First-principles data

Within r2SCAN, Ga3AlN4 [P-43m] is found to have a 1D u_rms(Ga) at 298 K of 0.057 Å, a 1D u_rms(Al) at 298 K of 0.057 Å and a 1D u_rms(N) at 298 K of 0.061 Å.
Within r2SCAN, Sn3WP6O24 [R3, No. 146] is found to have a 1D u_rms(Sn) at 298 K of 0.068 Å, a 1D u_rms(W) at 298 K of 0.062 Å, a 1D u_rms(P) at 298 K of 0.072 Å and a 1D u_rms(O) at 298 K of 0.109 Å.
Within r2SCAN, CsCN5 [P21/c, No. 14] is found to have a 1D u_rms(Cs) at 298 K of 0.162 Å, a 1D u_rms(C) at 298 K of 0.133 Å and a 1D u_rms(N) at 298 K of 0.154 Å.
K4Y3SbSe8 [R-3m] was studied in r2SCAN+rVV10, where its 1D u_rms(K) at 298 K equals 0.127 Å, its 1D u_rms(Y) at 298 K equals 0.095 Å, its 1D u_rms(Sb) at 298 K equals 0.103 Å and its 1D u_rms(Se) at 298 K equals 0.099 Å.
Within r2SCAN, AuScGe [P63mc, No. 186] is found to have a 1D u_rms(Sc) at 298 K of 0.087 Å, a 1D u_rms(Au) at 298 K of 0.091 Å and a 1D u_rms(Ge) at 298 K of 0.081 Å.
Within r2SCAN+rVV10, Al2BaSe4 [Cccm, No. 66] is found to have a 1D u_rms(Ba) at 298 K of 0.120 Å, a 1D u_rms(Al) at 298 K of 0.107 Å and a 1D u_rms(Se) at 298 K of 0.110 Å.
Within r2SCAN, monoclinic AlGaO3 is found to have a 1D u_rms(Ga) at 298 K of 0.060 Å, a 1D u_rms(Al) at 298 K of 0.060 Å and a 1D u_rms(O) at 298 K of 0.067 Å.
YCsSe4 [P4/nbm, No. 125] was studied in r2SCAN+rVV10, where its 1D u_rms(Cs) at 298 K equals 0.152 Å, its 1D u_rms(Y) at 298 K equals 0.103 Å and its 1D u_rms(Se) at 298 K equals 0.112 Å.